With r²SCAN+rVV10, we obtain for a film of HfSiO4(101) on 1L-MoS2 (remark: this method missed its lab check) a static permittivity of the film's bulk crystal along the normal of 11.4 and an electronic permittivity of the film's bulk crystal along the normal of 3.77.
With r²SCAN+rVV10, we obtain for Fm-3m ZrO2(110), distorted by relaxation, on Pm-3m RuAl(110) (remark: this method missed its lab check) a static permittivity of the film's bulk crystal along the normal of 37.8 and an electronic permittivity of the film's bulk crystal along the normal of 5.33.